PBEsol run on Ca3Ga3Ge2Mn, (10-10) slab, about 12 Å thick (on the ordered crystal's own axes) finished: work function φ = 3.00 eV
r2SCAN run on Fe2Ga2S5, Al_Fe defect in a sheet, 1 in 8 (remark: not the ground state; doubtful) finished: work function φ = 4.12 eV
HSE06 run on Mg7In2 (P-31m), (10-10) surface, 9.5 Å film finished: work function φ = 3.65 eV
HSE06 run on Al4Mg2Sr3 (C2/m), (110) surface plane, 8.8 Å film finished: work function φ = 3.02 eV
PBEsol run on B6HfV2 (P6/mmm), (10-10) surface plane, 9.1 Å film finished: work function φ = 5.38 eV
v2-sregTM run on Y2PdAg (P4/mmm), (110) surface, 19.8 Å film finished: work function φ = 3.35 eV
PBEsol run on PtY5Zn4 (P4/mmm), (110) surface plane, 5.0 Å film finished: work function φ = 3.30 eV
LDA run on Au2Ni4Si7, (001) slab, about 8 Å thick finished: work function φ = 5.22 eV
PBEsol run on InMgNi2 (P6_3/mmc), (10-10) surface plane, 3.7 Å film finished: work function φ = 4.54 eV
optPBE-vdW run on SrZnGa2 (Cmcm), (001) surface, 13.4 Å film finished: work function φ = 2.53 eV
LDA run on CoMnRuV (F-43m), (110) surface plane, 8.2 Å film (remark: doubtful) finished: work function φ = 4.79 eV
PBEsol run on CHf2Se (R3m), (11-20) surface plane, 5.1 Å film finished: work function φ = 3.74 eV
r2SCAN run on S4Ta3 (P6_3/m), (0001) surface plane, 5.0 Å film finished: work function φ = 4.21 eV
LDA run on AgMgSr, (100) slab, about 8 Å thick (on the ordered crystal's own axes), with Au for the outermost Ag finished: work function φ = 3.61 eV
v2-sregTM run on W2GeSi3 (P21/m), (010) surface, 9.1 Å film finished: work function φ = 4.42 eV
PBEsol run on NiPt2 (I4/mmm), (001) surface plane, 22.0 Å film finished: work function φ = 5.68 eV
HISS run on BaAgCuSb2, (100) film, about 7 Å thick (on the ordered crystal's own axes) finished: work function φ = 4.23 eV
PBEsol run on IrLa3Mg3Pd2 (P-62m), (10-10) surface plane, 6.5 Å film finished: work function φ = 2.96 eV
PBEsol run on In2Se, (001) slab, about 9 Å thick finished: work function φ = 4.00 eV
WC run on CrCo2 (Cmcm), (010) surface, 12.8 Å film (remark: doubtful) finished: work function φ = 4.84 eV
HSE06 run on Sc3SeSi, (100) slab, about 15 Å thick (on the ordered crystal's own axes), with Ga for the outermost Sc finished: work function φ = 4.59 eV
r2SCAN run on RuO2 (C2/m), (100) surface, 20.7 Å film finished: work function φ = 5.79 eV; vs measured: RuO2 (P42/mnm): work function 5.1 eV
HSE06 run on Ga2Ru2Sc (P4/mbm), (100) surface plane, 10.6 Å film finished: work function φ = 4.43 eV
r²SCAN+rVV10 run on IrPZr2 (P2_1/m), (010) surface plane, 3.8 Å film finished: work function φ = 3.69 eV